Computed values

4H-CSi, vacancy on the Si sublattice next to Cl at the C position (VSi–ClC), 4H polytype, charge +2, spin 3/2, on the hexagonal site of Si and the quasi-cubic site of C, about Cs symmetry, nucleus: Cl with 3 Si at 2.29 to 2.34 Å, part of the defect, 3.04 Å from the atom with the most spin; r2SCAN on HSE06 geometries (remark: a state with opposed spins is lower; the ground state is unsure); ³⁵Cl quadrupole coupling constant: 11.8 MHz; Voronoi spin population of the atom: 0.063 electrons
O interstitial in amorphous InGaZnO4 (cooling rate 3 K/ps), at a site where it rests at charge 0 as a peroxide ion, with O bonded to Zn at 1.97 Å, Ga at 2.11 Å, In at 2.29 Å, and O bonded to Zn at 2.08 Å, Zn at 2.14 Å; HSE06 (remark: a learned potential made the glass; not checked against measurements, and a related check on crystals missed; a single hole may be bound too weakly; one site in one model; includes a lasting rearrangement of the glass); Ec − ε(−/0): 0.81 eV; ε(−/0) − Ev: 1.77 eV